{"formula": "intermetallic Ta7Ru", "sg": "I4/mmm", "xc": "HSE06", "volume [Å³ per atom]": 17.3}
{"formula": "cesium gold rhodium chloride Cs2AuRhCl6", "sg": "Fm-3m", "xc": "rSCAN", "onset of strong absorption (10 per μm) [eV]": 1.385, "reflectance at 589 nm [%]": 47.53, "refractive index at 589 nm": 2.066, "extinction coefficient at 589 nm": 2.520, "refractive index at 193 nm": 1.779, "extinction coefficient at 193 nm": 0.267}
{"formula": "iron germanide Fe7Ge", "sg": "I4/mmm", "xc": "HSE06", "net magnetic moment [μB per atom]": 2.49}
{"formula": "intermetallic WCo5", "sg": "Cmmm", "case": "+2.4% biaxial strain in the (001) plane, other dimensions held", "xc": "MACE-MPA-0 (machine-learned potential)", "energy relative to the unstrained cell [meV/atom]": 18.67, "mean in-plane stress, positive in tension [GPa]": 10.19}